First-principles data

| crystal | space group | method | result |
|---|---|---|---|
| Sc4Ti2N3S3 | C2/c | r2SCAN | field gradient Vzz (Ti) 2.06 ×10²¹ V/m²; field gradient's asymmetry (Ti) 0.25; quadrupole coupling size (Ti) 12.3 MHz; highest NQR line (Ti) 2.61 MHz |
| NbW3Mo4 | Pmmm | r2SCAN | field gradient Vzz (Nb) -0.36 ×10²¹ V/m²; field gradient's asymmetry (Nb) 0.57; quadrupole coupling size (Nb) 2.75 MHz; highest NQR line (Nb) 0.447 MHz |
| C4H10N10O8P2Zn3 | C2/c | r²SCAN+rVV10 | field gradient Vzz (P) -1.16 ×10²¹ V/m²; field gradient's asymmetry (P) 0.56 |
| Mn4Ga2CN | P-3m1 | r2SCAN | field gradient Vzz (Ga) -9.37 ×10²¹ V/m²; field gradient's asymmetry (Ga) 0.00; quadrupole coupling size (Ga) 38.7 MHz; highest NQR line (Ga) 19.4 MHz; field gradient Vzz (C) 0.47 ×10²¹ V/m²; field gradient's asymmetry (C) 0.00 |